First-principles data

amorphous InGaZnO4 cooled from the melt at 3 K/ps, Zn atom (bonded to 4 O; 3.40 Å from the defect) at interstitial H (charge -1; as H on metal; nearest metals Zn at 1.7 Å, Ga at 1.8 Å, Ga at 3.0 Å, Zn at 3.3 Å and Ga at 3.3 Å) | HSE06 on r2SCAN geometries (remark: such values missed their lab check; a learned potential made the glass; usually not the lowest form at this charge; includes a lasting rearrangement of the glass) | quadrupole coupling C_Q of ⁶⁷Zn: 34.3 MHz